Simulation summary

reaction ZrCp2Cl* → ZrCp2* + Cl* on Si-terminated ZrSi2(021) (axes c < a < b)
functional: rev-vdW-DF2
r(Zr···Cl) of the scissile bond in the transition structure: 3.22 Å
ν_imag of the transition state (magnitude, slab frozen): 90 cm^-1
total net Bader charge of the adsorbed species in the TS geometry: 0.19 e
zero-point vibrational energy correction to the forward reaction barrier: -0.01 eV